{"formula": "hexagonal Mg7Mn", "sg": "P-6m2, No. 187", "xc": "r2SCAN", "logarithmic derivative of the magnetic moment with respect to volume": 0.29, "K [GPa]": 42.1}
{"formula": "MgZnSeS", "sg": "P3m1", "xc": "r2SCAN shifted to the HSE06 gap", "long-wavelength refractive index": 2.19, "ion-clamped dielectric constant": 4.81, "real part of the complex refractive index at 589 nm": 2.29, "optical anisotropy Δn in the long-wavelength limit": 0.024, "birefringence at 589 nm": 0.026, "V_d": 16}
{"formula": "tetragonal Ba3Tm2O5Cl2", "sg": "I4/mmm, No. 139", "xc": "r2SCAN", "mean Bader effective charge Q_B of Ba [e]": 1.56, "mean Bader effective charge Q_B of Tm [e]": 2.11, "mean Bader effective charge Q_B of O [e]": -1.45, "mean Bader effective charge Q_B of Cl [e]": -0.82}
{"formula": "Sc2MgHg", "sg": "Fm-3m", "xc": "r2SCAN", "optical reflectivity R at 450 nm [%]": 46, "optical reflectivity R at 550 nm [%]": 45, "optical reflectivity R at 633 nm [%]": 46, "optical reflectivity R at 650 nm [%]": 47}
{"formula": "hexagonal ScZr5", "sg": "P-62m, No. 189", "xc": "r2SCAN", "absorption cross section per unit volume of a small sphere in water from 400 to 700 nm [μm²/μm³]": 12, "absorption cross section per unit volume of a small sphere in water from 700 to 1350 nm [μm²/μm³]": 4.0}
{"formula": "monoclinic LiAgCuF6", "sg": "C2/c, No. 15", "xc": "HSE06", "calculated smallest direct gap [eV]": 2.67}
{"formula": "cubic CaRhPdIn", "sg": "F-43m, No. 216", "xc": "r2SCAN", "average Bader volume per Ca atom [Å^3]": 11.6, "average Bader volume per Rh atom [Å^3]": 21.9, "average Bader volume per Pd atom [Å^3]": 20.9, "average Bader volume per In atom [Å^3]": 18.5}
{"formula": "rhombohedral AuSn2P", "sg": "R-3m, No. 166", "case": "Mössbauer signal from 119Sn nuclei", "xc": "r2SCAN", "tin isomer shift referenced to SnO2 or CaSnO3 [mm/s]": 2.45, "Sn quadrupole splitting [mm/s]": 0.28, "V_zz(Sn) [×10²¹ V/m²]": -3.36, "η_Q(Sn)": 0.00}